formula; space group; functional; result; expt.
Cu2InBS4; I-42m, No. 121; r²SCAN; "ρ 4.58 g/cc; formation energy ΔE_cp relative to the most competing phases 20 meV/atom; cohesive energy 4.05 eV per atom"; -
Ag2ZnSnSeS3; Cm, No. 8; r²SCAN; "ρ 5.04 g/cc; formation energy ΔE_cp relative to the most competing phases 25 meV/atom; cohesive energy 3.18 eV per atom"; -
TiV2Mn; Immm; r²SCAN; "ρ 6.45 g/cc; formation energy ΔE_cp relative to the most competing phases 54 meV/atom; cohesive energy 4.38 eV per atom; density of states at the Fermi level 1.00 per eV per atom"; -
rhombohedral Bi2Te3; R-3m, No. 166; rev-vdW-DF2; "ρ 7.62 g/cc; formation energy ΔE_cp relative to the most competing phases -55 meV/atom"; density 7.7 g/cm³ (rhombohedral, 293 K)
Sr3Ni4As4; Immm, No. 71; r²SCAN; "ρ 6.22 g/cc; formation energy ΔE_cp relative to the most competing phases 42 meV/atom; cohesive energy 4.00 eV per atom; density of states at the Fermi level 0.61 per eV per atom"; -
Mg4CdTe5; P3m1, No. 156; r2SCAN+rVV10; "ρ 4.18 g/cc; formation energy ΔE_cp relative to the most competing phases 2 meV/atom; cohesive energy 3.02 eV per atom"; -
YWN3; C2/c, No. 15; r²SCAN; "ρ 6.88 g/cc; formation energy ΔE_cp relative to the most competing phases 16 meV/atom; cohesive energy 6.49 eV per atom"; -
Ni2TiO4; Fd-3m, No. 227; r²SCAN; "ρ 5.29 g/cc; formation energy ΔE_cp relative to the most competing phases 0 meV/atom; cohesive energy 5.72 eV per atom"; -
Ta2NbTe6; C2/m, No. 12; r2SCAN+rVV10; "ρ 8.42 g/cc; formation energy ΔE_cp relative to the most competing phases -5 meV/atom; cohesive energy 4.75 eV per atom; density of states at the Fermi level 0.36 per eV per atom"; -
In2TeO6; P321, No. 150; r2SCAN+rVV10; "ρ 6.83 g/cc; formation energy ΔE_cp relative to the most competing phases -93 meV/atom; cohesive energy 4.40 eV per atom"; -
1T-ZrSe2; P-3m1; rev-vdW-DF2; "ρ 5.48 g/cc; formation energy ΔE_cp relative to the most competing phases -90 meV/atom"; density 5.47 g/cm³
SbSe2; P-3m1, No. 164; r2SCAN+rVV10; "ρ 5.83 g/cc; formation energy ΔE_cp relative to the most competing phases 57 meV/atom; cohesive energy 2.92 eV per atom; density of states at the Fermi level 0.52 per eV per atom"; -
CuCdAlTe3; C222_1, No. 20; r²SCAN; "ρ 5.44 g/cc; formation energy ΔE_cp relative to the most competing phases 14 meV/atom; cohesive energy 3.02 eV per atom"; -
YMg2In3; Pmmm, No. 47; GGA-PBEsol; "ρ 5.75 g/cc; formation energy ΔE_cp relative to the most competing phases 92 meV/atom; density of states at the Fermi level 0.52 per eV per atom"; -
alpha-Ga4GeO8; C2/m; r²SCAN; "ρ 5.61 g/cc; formation energy ΔE_cp relative to the most competing phases 1 meV/atom; cohesive energy 4.90 eV per atom"; -
ScInS3; R-3, No. 148; r2SCAN+rVV10; "ρ 3.96 g/cc; formation energy ΔE_cp relative to the most competing phases 31 meV/atom; cohesive energy 4.68 eV per atom"; -
Ca3Ga2N4; C2/c; r²SCAN; "ρ 4.27 g/cc; formation energy ΔE_cp relative to the most competing phases -36 meV/atom; cohesive energy 4.39 eV per atom"; density 4.211 g/cm³ (α, monoclinic, X-ray density)
Ba2Zn2Sb2O; P6_3/mmc, No. 194; r2SCAN+rVV10; "ρ 6.04 g/cc; formation energy ΔE_cp relative to the most competing phases -60 meV/atom; cohesive energy 3.66 eV per atom"; -
Zn2In2S5; P6_3mc, No. 186; r2SCAN+rVV10; "ρ 4.41 g/cc; formation energy ΔE_cp relative to the most competing phases 85 meV/atom; cohesive energy 3.45 eV per atom"; -
Ti2CSb; P6_3/mmc, No. 194; r²SCAN; "ρ 6.38 g/cc; formation energy ΔE_cp relative to the most competing phases 8 meV/atom; cohesive energy 5.65 eV per atom; density of states at the Fermi level 0.64 per eV per atom"; -
BiMnO3; Pnma, No. 62; r2SCAN+rVV10; "ρ 8.81 g/cc; formation energy ΔE_cp relative to the most competing phases 32 meV/atom; cohesive energy 4.65 eV per atom; density of states at the Fermi level 0.14 per eV per atom"; BiMnO3 (perovskite): density 8.43 g/cm³ (from unit-cell volume)
MgCdZn2Se4; I-42m; r2SCAN+rVV10; "ρ 4.90 g/cc; formation energy ΔE_cp relative to the most competing phases 22 meV/atom; cohesive energy 3.11 eV per atom"; -
Pd5B2; C2/c; r²SCAN; "ρ 10.58 g/cc; formation energy ΔE_cp relative to the most competing phases 8 meV/atom; cohesive energy 4.96 eV per atom; density of states at the Fermi level 0.31 per eV per atom"; density 10.684 g/cm³ (X-ray)
Fe9Ti7O24; P1; r2SCAN+U; "ρ 4.81 g/cc; formation energy ΔE_cp relative to the most competing phases 9 meV/atom"; -
La3AlO; Pm-3m, No. 221; r²SCAN; "ρ 5.98 g/cc; formation energy ΔE_cp relative to the most competing phases -31 meV/atom; cohesive energy 5.10 eV per atom; density of states at the Fermi level 0.48 per eV per atom"; -
MgCdO2; Pna2_1, No. 33; r²SCAN; "ρ 5.06 g/cc; formation energy ΔE_cp relative to the most competing phases 92 meV/atom; cohesive energy 4.14 eV per atom"; -
LaMgGa; P-62m, No. 189; GGA-PBEsol; "ρ 5.23 g/cc; formation energy ΔE_cp relative to the most competing phases -48 meV/atom; density of states at the Fermi level 0.26 per eV per atom"; -
breithauptite (NiSb); P6_3/mmc, No. 194; r²SCAN; "ρ 8.75 g/cc; formation energy ΔE_cp relative to the most competing phases -76 meV/atom; cohesive energy 3.85 eV per atom; density of states at the Fermi level 0.43 per eV per atom"; density 8.42 g/cm³ (breithauptite, natural mineral, minor Co and As)
MgCdZn2Te4; I-4, No. 82; r²SCAN; "ρ 5.14 g/cc; formation energy ΔE_cp relative to the most competing phases 10 meV/atom; cohesive energy 2.53 eV per atom"; -
Rb2Se5; P2_12_12_1, No. 19; r2SCAN+rVV10; "ρ 4.29 g/cc; formation energy ΔE_cp relative to the most competing phases -13 meV/atom; cohesive energy 2.88 eV per atom"; -
Mg2Pd2Ga; C2/c, No. 15; r²SCAN; "ρ 6.40 g/cc; formation energy ΔE_cp relative to the most competing phases 40 meV/atom; cohesive energy 3.50 eV per atom; density of states at the Fermi level 0.31 per eV per atom"; -
AgBiOTe; P4/nmm, No. 129; r2SCAN+rVV10; "ρ 9.17 g/cc; formation energy ΔE_cp relative to the most competing phases 9 meV/atom; cohesive energy 3.42 eV per atom"; -